Computed values

We ran HSE on N on B's site next to a vacancy of B in h-BN (P63/mmc) (at the measured lattice, charge 0, spin 1/2, about Cs symmetry, nucleus: N with 3 B at 1.44 to 1.49 Å, 2.46 Å from the atom with the most spin) and found that its isotropic hyperfine parameter A_iso of ¹⁴N is 9.32 MHz, its ¹⁴N dipolar HFCC A_dip (A∥ = A_iso + 2A_dip) is 1.47 MHz, its spin-up minus spin-down electron count in the atom's Voronoi cell is 0.023 electrons, its integrated s spin density inside the atomic PAW sphere is 0.003 electrons and its p-projected spin magnetization within the atom's PAW sphere is 0.017 electrons.